DFT results

Q: What does r²SCAN+rVV10 give for TlZnSnBr5 (C2/c, #15)?
A: The V/N is 33.8 Å^3/atom.

Task: estimate the r²SCAN result for W2AlB (P6_3/mmc, #194).
Answer: electric field gradient Vzz at B -0.06 ×10²¹ V/m², B quadrupolar asymmetry parameter ηQ 0.00, abs(CQ) for B 0.057 MHz and highest B NQR frequency 0.028 MHz

Q: What does r²SCAN give for SrCaPd5As2 (P4/mmm)?
A: The bare plasma frequency ωpl is 4.35 eV, the square root of the mean-square Fermi velocity is 6.16 ×10⁵ m/s, the bulk resistivity × electron mean free path is 17.2 ×10⁻¹⁶ Ω m², the lowest plasma frequency ωp is 4.22 eV, the largest intraband plasma frequency is 4.41 eV and the best-axis ρλ is 16.5 ×10⁻¹⁶ Ω m².

Q: What does r²SCAN+U give for CoP3O9 (Pccn)?
A: The enthalpy of formation is -2.15 eV atom⁻¹.

Q: What does r²SCAN give for the 99Ru Mössbauer spectrum of Ti2Ru3Si (Cmmm)?
A: The average isomer shift relative to Ru metal is -0.19 mm/s.

Q: What does r²SCAN give for Hf2Pd2Cu2InAl (P-4m2)?
A: The second-order elastic constant C11 is 235 GPa, the second-order elastic constant C12 is 85.5 GPa, the second-order elastic constant C13 is 138 GPa, the second-order elastic constant C33 is 181 GPa, the second-order elastic constant C44 is 75.5 GPa and the second-order elastic constant C66 is 21.9 GPa.

Task: estimate the r²SCAN result for BaNi4In6 (I-42m, #121).
Answer: Im ε_inter at ħω = 0.5 eV 22, Im ε_inter at ħω = 0.75 eV 25, Im ε_inter at ħω = 1 eV 36, Im ε_inter at ħω = 1.25 eV 39, Im ε_inter at ħω = 1.5 eV 34 and Im ε_inter at ħω = 2 eV 27

Q: What does r²SCAN give for Ni3Cu2Ga8 (Cmmm, #65)?
A: The enthalpy of formation is -0.24 eV atom⁻¹.